DFT results

O vacancy near the interface between monoclinic HfO2(001) and amorphous SiO2, HfO2 on top, layer: amorphous SiO2, distance from interface 1: 3.4 Å, bonded atoms: 2 Si / HSE06 (remark: one site in one model; a metastable level; this method missed its lab check) / (+2/+1) charge transition level above the VBM of monoclinic HfO2: 2.62 eV / (+2/+1) charge transition level below the CBM of monoclinic HfO2: 3.06 eV / (+2/+1) charge transition level above the a-SiO2 VBM: 3.17 eV / conduction band minimum of amorphous SiO2 minus the (+2/+1) charge transition level: 4.30 eV / (+1/0) charge transition level above the VBM of monoclinic HfO2: 1.97 eV / (+1/0) charge transition level below the CBM of monoclinic HfO2: 3.71 eV